Ru on Si's site in Ni2Si [Pnma] was studied in r2SCAN (remark: not checked against measurements), where its Ru impurity formation energy, referenced to bulk Ru and bulk Si equals 3.01 eV.
A tin dopant on a silicon site (Sn_Si) in TaSi2 (tantalum disilicide) [P6222] (rich limits set by the pure elements or spontaneous vacancies, ignoring other compounds) was studied in RPBE on r²SCAN geometries (remark: not checked against measurements), where its solution energy of Sn under Ta-rich conditions, relative to bulk Sn equals 1.10 eV and its solution energy of Sn under Si-rich conditions, relative to bulk Sn equals 1.77 eV.
Within r2SCAN, a boron interstitial defect (B_i) in Ta2N (ditantalum nitride) [P-31m] (most stable site, B takes a site of N and pushes that atom out, B next to 6 Ta, host N displaced off the lattice sites, B taken from α-rhombohedral B) (remark: not checked against measurements; the lowest interstitial has a host atom off its site, which may take a high barrier to reach; in the undisturbed crystal it would dissolve less, bind to vacancies more strongly and perhaps move faster) is found to have an energy of solution ΔE_sol (ZPE not included) of 0.11 eV.
Within PBE0-D3(BJ) on r²SCAN+rVV10 geometries, one H2O molecule in ZrSiO4 in non-crystalline form (at one cell's lowest site, centred 2.42 Å from the nearest atom of the undisturbed glass, closest contact H to O 1.60 Å) (remark: not checked against measurements; a learned potential made the glass; bonds of the glass change; for the intact gas, which may also react with the glass) is found to have an energy of solution from the gas phase (negative if energetically favourable) of -1.24 eV.
germanium interstitial in amorphous Si4O5N2 (charge +1, Fermi level at mid-gap, mean over cells' lowest sites) was studied in r²SCAN+rVV10 on r²SCAN geometries (remark: not checked against measurements; a learned potential made the glass; charge or spin leaves the guest in some cells), where its solution energy with respect to elemental bulk Ge equals 1.78 eV and its solution energy relative to a free Ge atom equals -2.28 eV.
Within r2SCAN, N trapped at a vacancy of Nb in NbAl3 (niobium trialuminide) [I4/mmm] (N next to 5 Al, including the vacancy's formation, N taken from NH3 with release of H2, removed Nb referred to the pure element) (remark: not checked against measurements) is found to have an energy of solution ΔE_sol (ZPE not included) of 3.14 eV and a ZPE-corrected solution energy of 2.71 eV.
Within optB86b-vdW on r²SCAN geometries, a chromium dopant on a zirconium site (Cr_Zr) in ZrSi2 (zirconium disilicide) [Cmcm] (rich limits set by the pure elements or spontaneous vacancies, ignoring other compounds) (remark: not checked against measurements; may not be converged with the cell's size) is found to have a solution energy of Cr under Zr-rich conditions, relative to bulk Cr of 2.98 eV and a solution energy of Cr under Si-rich conditions, relative to bulk Cr of 0.97 eV.
Within PBEsol on r²SCAN geometries, an indium dopant on an aluminum site (In_Al) in Ti2AlC [P63/mmc] (remark: not checked against measurements) is found to have an In impurity formation energy, referenced to bulk In and bulk Al of 0.06 eV.
A palladium dopant on a boron site (Pd_B) in NbB2 (niobium diboride) [P6/mmm] was studied in optB86b-vdW on r²SCAN geometries (remark: not checked against measurements), where its Pd impurity formation energy, referenced to bulk Pd and bulk B equals 2.32 eV.
Within RPBE on r²SCAN geometries, Cr on Ru's site in RuSi [Pm-3m] (rich limits set by the pure elements or spontaneous vacancies, ignoring other compounds) (remark: not checked against measurements; may not be converged with the cell's size) is found to have a solution energy of Cr under Ru-rich conditions, relative to bulk Cr of 0.12 eV and a solution energy of Cr under Si-rich conditions, relative to bulk Cr of -0.35 eV.
potassium interstitial in amorphous Ru72B28 (relaxed from the largest voids, mean over sites) was studied in RPBE on r²SCAN geometries (remark: not checked against measurements; a learned potential made the glass), where its solution energy with respect to elemental bulk K equals 4.80 eV.
rhenium interstitial in amorphous ZrB2 (relaxed from the largest voids, mean over sites) was studied in r2SCAN (remark: not checked against measurements; a learned potential made the glass), where its solution energy with respect to elemental bulk Re equals 0.02 eV.
Within RPBE on r²SCAN geometries, an osmium dopant on an aluminum site (Os_Al) in Mo3Al [Pm-3n] (rich limits set by the pure elements or spontaneous vacancies, ignoring other compounds) (remark: not checked against measurements) is found to have a solution energy of Os under Mo-rich conditions, relative to bulk Os of 0.54 eV and a solution energy of Os under Al-rich conditions, relative to bulk Os of 1.46 eV.
Ga on N's site in TaN [P-62m] (rich limits set by the pure elements or spontaneous vacancies, ignoring other compounds) was studied in optB86b-vdW on r²SCAN geometries (remark: not checked against measurements; may not be converged with the cell's size), where its solution energy of Ga under Ta-rich conditions, relative to bulk Ga equals 5.11 eV and its solution energy of Ga under N-rich conditions, relative to bulk Ga equals 7.79 eV.
A cadmium dopant on a silicon site (Cd_Si) in CoSi2 (cobalt disilicide) [Fm-3m] (rich limits set by the pure elements or spontaneous vacancies, ignoring other compounds) was studied in PBEsol on r²SCAN geometries (remark: not checked against measurements), where its solution energy of Cd under Co-rich conditions, relative to bulk Cd equals 1.81 eV and its solution energy of Cd under Si-rich conditions, relative to bulk Cd equals 2.67 eV.
Within r2SCAN, a lanthanum dopant on an aluminum site (La_Al) in RhAl (rhodium aluminide) [Pm-3m] (rich limits set by the pure elements or spontaneous vacancies, ignoring other compounds) (remark: not checked against measurements) is found to have a solution energy of La under Rh-rich conditions, relative to bulk La of 1.71 eV and a solution energy of La under Al-rich conditions, relative to bulk La of 3.49 eV.
A rhodium interstitial defect (Rh_i) in W (tungsten) [Pm-3n] was studied in RPBE on r²SCAN geometries (remark: not checked against measurements), where its Rh defect formation energy (reference: elemental bulk Rh) equals 6.33 eV.
Within r2SCAN, germanium interstitial in amorphous AlN (charge +1, Fermi level at mid-gap, mean over cells' lowest sites) (remark: not checked against measurements; a learned potential made the glass; charge or spin leaves the guest in some cells) is found to have a solution energy with respect to elemental bulk Ge of 2.38 eV and a solution energy relative to a free Ge atom of -1.49 eV.
Within r2SCAN, a chromium interstitial defect (Cr_i) in Pd2Si (palladium silicide) [P-62m] (remark: not checked against measurements) is found to have a Cr defect formation energy (reference: elemental bulk Cr) of 1.08 eV.
tungsten interstitial in amorphous Si4O5N2 (charge +1, Fermi level at mid-gap, mean over cells' lowest sites) was studied in DD-PBE0 on r²SCAN geometries (remark: not checked against measurements; a learned potential made the glass), where its solution energy relative to a free W atom equals -3.11 eV.
A gallium dopant on a nitrogen site (Ga_N) in Nb4N3 [I4/mmm] (the lowest of the inequivalent sites, rich limits set by the pure elements or spontaneous vacancies, ignoring other compounds) was studied in RPBE on r²SCAN geometries (remark: not checked against measurements), where its solution energy of Ga under Nb-rich conditions, relative to bulk Ga equals 3.88 eV and its solution energy of Ga under N-rich conditions, relative to bulk Ga equals 5.70 eV.
A rhenium dopant on a platinum site (Re_Pt) in PtAl2 (platinum dialuminide) [Fm-3m] was studied in PBEsol on r²SCAN geometries (remark: not checked against measurements), where its Re impurity formation energy, referenced to bulk Re and bulk Pt equals 3.57 eV.
A bismuth dopant on a molybdenum site (Bi_Mo) in MoC (molybdenum monocarbide) [P-6m2] was studied in RPBE on r²SCAN geometries (remark: not checked against measurements), where its Bi impurity formation energy, referenced to bulk Bi and bulk Mo equals 7.56 eV.
Within RPBE on r²SCAN geometries, a bismuth dopant on a nitrogen site (Bi_N) in Nb2N (diniobium nitride) [P-31m] (the lowest of the inequivalent sites, rich limits set by the pure elements or spontaneous vacancies, ignoring other compounds) (remark: not checked against measurements) is found to have a solution energy of Bi under Nb-rich conditions, relative to bulk Bi of 7.48 eV and a solution energy of Bi under N-rich conditions, relative to bulk Bi of 9.91 eV.
Within r²SCAN on r²SCAN+rVV10 geometries, one N2 molecule in GeS2 in non-crystalline form (at one cell's lowest site, centred 3.79 Å from the nearest atom of the undisturbed glass, closest contact N to S 3.41 Å) (remark: not checked against measurements; a learned potential made the glass) is found to have an energy of solution from the gas phase (negative if energetically favourable) of -0.07 eV.
A cadmium dopant on a nickel site (Cd_Ni) in Ni3Si (trinickel silicide) [Pm-3m] was studied in PBEsol on r²SCAN geometries (remark: not checked against measurements), where its Cd impurity formation energy, referenced to bulk Cd and bulk Ni equals 2.05 eV.
A chlorine interstitial defect (Cl_i) in Mo3Si (trimolybdenum silicide) [Pm-3n] (most stable site, Cl taken from Cl2 gas) was studied in r²SCAN+rVV10 on rescaled r²SCAN geometries (remark: not checked against measurements), where its energy of solution ΔE_sol (ZPE not included) equals 7.51 eV and its ZPE-corrected solution energy (ZPE from r2SCAN) equals 7.57 eV.
Within PBEsol on r²SCAN geometries, a lithium dopant on a titanium site (Li_Ti) in Ti2CN [I41/amd] (an ordered alloy) (remark: not checked against measurements) is found to have a Li impurity formation energy, referenced to bulk Li and bulk Ti of 3.36 eV.
Within PBEsol on r²SCAN geometries, Ga on N's site in TiAlN2 [I41/amd] (an ordered alloy) (remark: not checked against measurements) is found to have a Ga impurity formation energy, referenced to bulk Ga and N2 of 9.31 eV.
Within r2SCAN, germanium interstitial in amorphous Ru37Ta37N26 (relaxed from the largest voids, mean over sites) (remark: not checked against measurements; a learned potential made the glass) is found to have a solution energy with respect to elemental bulk Ge of 1.15 eV.
Within r2SCAN, a rhodium dopant on an iridium site (Rh_Ir) in IrO2 (iridium oxide) [P42/mnm] (remark: not checked against measurements) is found to have a Rh impurity formation energy, referenced to bulk Rh and bulk Ir of -0.22 eV.
Within PBE0-D3(BJ) on r²SCAN+rVV10 geometries, one CO molecule in amorphous As2Se3 (at one cell's lowest site, centred 3.2 Å from the nearest atom of the undisturbed glass, closest contact O to As 3.23 Å) (remark: not checked against measurements; a learned potential made the glass) is found to have an energy of solution from the gas phase (negative if energetically favourable) of -0.28 eV.